Simulation summary

atomic P adsorbed on Al/Ni-terminated NiAl(110) was studied in r²SCAN+rVV10//rev-vdW-DF2 (remark: the same calculation in rev-vdW-DF2 missed its lab check), where its formation energy referenced to gas-phase PH3 and H2 equals -1.17 eV.

Within r²SCAN on HSE06 geometries, a Cl substitutional on As (Cl_As) in zinc-blende GaAs (charge +1, spin 1/2, about C3v symmetry, nucleus: As with 4 Ga at 2.44 to 2.46 Å, 2.46 Å from the atom with the most spin, mean of 3 alike) (remark: this charge is never the stable one) is found to have an arsenic-75 quadrupolar coupling constant C_Q of -11.5 MHz and a net spin within the atom's Voronoi cell of 0.056 electrons.

Within DFT (PBEsol), the band of the bend of SiH bonded to four Si (2 modes per cell) at the reacting site after the step BH3(g) → BH2* + H* (at an adatom and the nearest rest atom (bare Si and bare Si)) on clean Si(111)-2×2 with adatoms (A_cell = 1.5 nm²) (remark: not checked against measurements; the product may have lower forms; rough, from few k-points) is found to have an in-plane infrared intensity I_x + I_y per cell of 590 km/mol.

breakdown of IrO(CH2CHCH2) already adsorbed on iridium (111) into IrO* and CH2CHCH2* was studied in rev-vdW-DF2 (remark: this method puts whole depositions too far uphill), where its reaction energy for separately adsorbed reactants and products equals -0.63 eV.